Calculated properties

At the PBEsol level, the point defect Ge<sub>As</sub> (next to 4 In) in In<sub>3</sub>Ga<sub>2</sub>As<sub>2</sub>Sb<sub>3</sub> [C2] (1/6 substitution) shows a substitutional energy of 0.87 eV.
According to HSE06, manganese-site chromium in H5 Mn1 Rb3 [I4/mcm, #140] (1 in every 4 substituted) (remark: not the ground state) has a calculated HOMO-LUMO gap of 1.776 eV, a total magnetic moment per cell of 19 μ_B and a maximum spin magnetic moment on a single atom of 4.391 μ_B.
At the r²SCAN level, Al<sub>7</sub>P<sub>4</sub>Sb<sub>3</sub> [R3] shows a calculated largest gap near E<sub>F</sub> of 1.577 eV and a calculated HOMO-LUMO gap of 1.577 eV.
At the HSE06 level, SnSeO<sub>5</sub> [C2/c] shows an avg. distance from Se to its 4 NNs of 1.640 Å.
At the PBEsol level, the magnesium mercury zinc sulfide MgHg<sub>2</sub>ZnS<sub>4</sub> [R3m] shows a lowest optical phonon frequency at Γ (imaginary shown as negative) of 22.20 1/cm.
At the HSE06 level, a (101)-oriented surface of Sc<sub>5</sub>Ru<sub>4</sub>Ga intermetallic [P4/mmm] (9.4 Å thick layer) shows a calculated electronic band gap of 0.00 eV.
According to HSE06, Zn substituting for Mg in Mg2Sc6CO [Fm-3m] (1 in 6) has a substitutional energy of -0.74 eV.
At the HSEsol level, a two-dimensional structure of ScBiSb<sub>2</sub>Se<sub>6</sub> (remark: doubtful) shows an ionisation energy of 5.78 eV.